MgV2Co3Sb3 [Imm2, #44] by r2SCAN with the gap of HSE06, with independent particles => k_film(365 nm) 3.27, film n at 365 nm 3.65
ordered Ga0.5Al0.5Bi [I-42d, #122] by r2SCAN+rVV10, with independent particles => k_film(365 nm) 2.78, film n at 365 nm 4.09